First-principles data

## Si(111)-H (one H per top Si atom) with Cl substituted for H at 5.2 nm⁻², one impact of a neutral 50 eV Ar atom, normal incidence at 0 K, aimed 0.1 Å off the highest Si, the path missing an H 1.5 Å above the top by 0.10 Å and a top-level Si by 0.10 Å
r2SCAN+rVV10 on r2SCAN geometries results
remark: not checked against measurements; one trajectory, not a mean
reaction energy for initial slab + free projectile → relaxed slab + outgoing species at rest: 9.98 eV

## chlorinated monoclinic HfO2(-111), with 2.3 terminal Cl and 6.9 bridging Cl per nm², one impact of a neutral 50 eV Ar atom, incident along the normal, on a line that passes 0.48 Å from Cl 1.1 Å above the top and 1.72 Å from Hf 0.6 Å below the top, slab at 0 K
PBEsol on r2SCAN geometries results
remark: not checked against measurements; one trajectory, not a mean
reaction energy for initial slab + free projectile → relaxed slab + outgoing species at rest: 2.07 eV